First-principles data

According to r2SCAN+U, Br4 Cs2 F2 Np1 (C2/m) has a Cs 5p electron count per atom (filled states) of 6.0, a Cs 5p-band center vs. VBM (occupied states) of -6.85 eV, a Np 6d electron count per atom (filled states) of 1.5, a Np 6d-band center vs. VBM (occupied states) of -2.85 eV, a Np 5f electron count per atom (filled states) of 3.7 and a Np 5f-band center vs. VBM (occupied states) of -1.05 eV.
According to r2SCAN meta-GGA, MgZr2C (P63/mmc) has a Zr 4d electron count per atom (filled states) of 3.0, an EF-referenced center of mass of the occupied Zr 4d partial DOS of -2.08 eV, a C 2p electron count per atom (filled states) of 3.3 and an EF-referenced center of mass of the occupied C 2p partial DOS of -3.23 eV.
According to r2SCAN meta-GGA, Fe6 Ir1 Ni5 (Cmmm) has a Fe 3d electron count per atom (filled states) of 6.7, an EF-referenced center of mass of the occupied Fe 3d partial DOS of -3.04 eV, a Ni 3d electron count per atom (filled states) of 8.8, an EF-referenced center of mass of the occupied Ni 3d partial DOS of -2.29 eV, an Ir 5d electron count per atom (filled states) of 8.2 and an EF-referenced center of mass of the occupied Ir 5d partial DOS of -3.20 eV.
According to r2SCAN meta-GGA, Ba3 Hf2 O9 Y1 (P-3m1) has a Ba 5p electron count per atom (filled states) of 5.9, an EF-referenced center of mass of the occupied Ba 5p partial DOS of -10.73 eV, an Y 4d electron count per atom (filled states) of 1.3, an EF-referenced center of mass of the occupied Y 4d partial DOS of -2.12 eV, a Hf 5d electron count per atom (filled states) of 1.8 and an EF-referenced center of mass of the occupied Hf 5d partial DOS of -2.56 eV.
At the r2SCAN meta-GGA level, Al4 Au1 Rh5 (P4/mmm) shows a Rh 4d electron count per atom (filled states) of 8.5, an EF-referenced center of mass of the occupied Rh 4d partial DOS of -2.94 eV, an Au 5d electron count per atom (filled states) of 9.7, an EF-referenced center of mass of the occupied Au 5d partial DOS of -4.01 eV, an Al 3p electron count per atom (filled states) of 2.0 and an EF-referenced center of mass of the occupied Al 3p partial DOS of -4.46 eV.
At the r2SCAN meta-GGA level, Am1 Ca1 O6 Sr2 (P2_1/c) shows an Am 6d electron count per atom (filled states) of 1.6, an Am 6d-band center vs. VBM (occupied states) of -3.36 eV, an Am 5f electron count per atom (filled states) of 5.7, an Am 5f-band center vs. VBM (occupied states) of -1.80 eV, an O 2p electron count per atom (filled states) of 4.9 and an O 2p-band center vs. VBM (occupied states) of -2.27 eV.
According to r2SCAN+rVV10, Ca1 La1 Sb4 Y2 (P2/m) has a La 5d electron count per atom (filled states) of 2.0, a La 4f electron count per atom (filled states) of 0.2, an EF-referenced center of mass of the occupied La 4f partial DOS of -0.85 eV, an Y 4d electron count per atom (filled states) of 1.9, a Sb 5s electron count per atom (filled states) of 1.6 and an EF-referenced center of mass of the occupied Sb 5s partial DOS of -8.28 eV.
According to r2SCAN meta-GGA, Mg4RhPtGe2 (P-6m2) has a Rh 4d electron count per atom (filled states) of 8.7, an EF-referenced center of mass of the occupied Rh 4d partial DOS of -2.82 eV, a Pt 5d electron count per atom (filled states) of 9.2, an EF-referenced center of mass of the occupied Pt 5d partial DOS of -4.34 eV, a Ge 4s electron count per atom (filled states) of 1.6 and an EF-referenced center of mass of the occupied Ge 4s partial DOS of -9.32 eV.
At the r2SCAN+rVV10 level, Fr3 Si1 Te3 (C2/m) shows a Si 3p electron count per atom (filled states) of 2.5, a Te 5s electron count per atom (filled states) of 1.8, a Te 5s-band center vs. VBM (occupied states) of -9.94 eV, a Te 5p electron count per atom (filled states) of 4.9 and a Te 5p-band center vs. VBM (occupied states) of -1.15 eV.
According to r2SCAN+rVV10, Cd5 Se4 Te1 (P3m1) has a Cd 4d electron count per atom (filled states) of 10, a Cd 4d-band center vs. VBM (occupied states) of -8.52 eV, a Te 5s electron count per atom (filled states) of 1.9, a Te 5s-band center vs. VBM (occupied states) of -10.94 eV, a Te 5p electron count per atom (filled states) of 5.1 and a Te 5p-band center vs. VBM (occupied states) of -2.13 eV.
According to r2SCAN+U+rVV10, Cl7 Cu2 Rb3 (Ccce) has a Rb 4p electron count per atom (filled states) of 6.0, a Rb 4p-band center vs. VBM (occupied states) of -9.04 eV, a Cu 3d electron count per atom (filled states) of 9.4, a Cu 3d-band center vs. VBM (occupied states) of -3.42 eV, a Cl 3p electron count per atom (filled states) of 5.6 and a Cl 3p-band center vs. VBM (occupied states) of -1.84 eV.
At the r2SCAN meta-GGA level, Ca7Si3N2 (P2/m) shows a Si 3p electron count per atom (filled states) of 3.8, an EF-referenced center of mass of the occupied Si 3p partial DOS of -1.52 eV, a N 2p electron count per atom (filled states) of 4.9 and an EF-referenced center of mass of the occupied N 2p partial DOS of -1.92 eV.
At the r2SCAN+rVV10 level, C20H16F2Ge (Cc) shows a Ge 4s electron count per atom (filled states) of 1.0, a Ge 4s-band center vs. VBM (occupied states) of -8.56 eV, a Ge 4p electron count per atom (filled states) of 1.9, a Ge 4p-band center vs. VBM (occupied states) of -2.71 eV, a C 2p electron count per atom (filled states) of 2.9 and a C 2p-band center vs. VBM (occupied states) of -3.77 eV.
At the r2SCAN+U level, Mg1 Mn2 O6 W1 (P2_1/c) shows a Mn 3d electron count per atom (filled states) of 5.2, a Mn 3d-band center vs. VBM (occupied states) of -2.22 eV, a W 5d electron count per atom (filled states) of 3.0, a W 5d-band center vs. VBM (occupied states) of -5.29 eV, an O 2p electron count per atom (filled states) of 5.1 and an O 2p-band center vs. VBM (occupied states) of -3.34 eV.
According to r2SCAN meta-GGA, Au3 Ge2 (Cmcm) has an Au 5d electron count per atom (filled states) of 9.6, an EF-referenced center of mass of the occupied Au 5d partial DOS of -5.06 eV, a Ge 4s electron count per atom (filled states) of 1.7, an EF-referenced center of mass of the occupied Ge 4s partial DOS of -8.46 eV, a Ge 4p electron count per atom (filled states) of 2.8 and an EF-referenced center of mass of the occupied Ge 4p partial DOS of -4.00 eV.
At the r2SCAN meta-GGA level, Ru3 Y2 Zn1 (R-3m) shows an Y 4d electron count per atom (filled states) of 2.2, an EF-referenced center of mass of the occupied Y 4d partial DOS of -2.26 eV, a Ru 4d electron count per atom (filled states) of 7.4, an EF-referenced center of mass of the occupied Ru 4d partial DOS of -2.31 eV, a Zn 3d electron count per atom (filled states) of 9.9 and an EF-referenced center of mass of the occupied Zn 3d partial DOS of -7.29 eV.